{"formula": "B3MoP5", "sg": "P3m1, trigonal", "case": "without spin polarization", "xc": "r2SCAN", "computed VBM–CBM gap [eV]": 0.00}
{"formula": "Au4Zr", "sg": "I4/m, tetragonal", "xc": "PBE", "computed VBM–CBM gap [eV]": 0.00}
{"formula": "CsCa4P3", "sg": "P4/mmm", "xc": "HSEsol", "computed VBM–CBM gap [eV]": 1.32}
{"formula": "SrBiO2I", "sg": "P21/m", "xc": "HSE06", "computed VBM–CBM gap [eV]": 4.15}
{"formula": "P4Ru", "sg": "C222_1, orthorhombic", "xc": "HSE06", "computed VBM–CBM gap [eV]": 1.53, "observed": "P4Ru (r, CdP4 type, P21/c): band gap 0.38 eV (powder, 300 to 500 K, thermal gap, twice the resistivity activation energy, resistivity vs temperature)"}
{"formula": "ClNa3O", "sg": "Pm-3m, cubic", "xc": "HSE06", "computed VBM–CBM gap [eV]": 3.58}
{"formula": "BaLaNiO6Ru", "sg": "R3, rhombohedral", "xc": "PBEsol", "computed VBM–CBM gap [eV]": 0.65}
{"formula": "CaF6Sr2", "sg": "Immm, orthorhombic", "xc": "DD-r2SCANH with spin-orbit coupling", "computed VBM–CBM gap [eV]": 12.45}
{"formula": "Ge2O5Sr", "sg": "C2/c, monoclinic", "xc": "HSE06", "computed VBM–CBM gap [eV]": 4.35}
{"formula": "ordered Ba0.5Sr0.5O", "sg": "R-3m, rhombohedral", "xc": "HSE06", "computed VBM–CBM gap [eV]": 3.98}
{"formula": "RbAg5Se3", "sg": "P4/nbm", "xc": "r2SCAN+rVV10", "computed VBM–CBM gap [eV]": 0.00}
{"formula": "Na6Ru3O10", "sg": "P1", "xc": "r2SCAN", "computed VBM–CBM gap [eV]": 0.67}
{"formula": "BiLi3", "sg": "P6_3/mmc, hexagonal", "xc": "r2SCAN", "computed VBM–CBM gap [eV]": 0.72, "observed": "BiLi3 (Fm-3m): band gap 0.7 eV (thermal gap)"}
{"formula": "B4C4ThYb", "sg": "P4/m, tetragonal", "xc": "r2SCAN", "computed VBM–CBM gap [eV]": 0.00}
{"formula": "Co4NiZn", "sg": "Amm2", "xc": "r2SCAN", "computed VBM–CBM gap [eV]": 0.00}
{"formula": "CrNNaO", "sg": "Pna2_1, orthorhombic", "xc": "r2SCAN", "computed VBM–CBM gap [eV]": 0.00}